{"compound": "Ga2BP3N8 (11-20) surface", "space_group": "R3", "method": "r2SCAN meta-GGA", "surface energy [J/m2]": 1.85}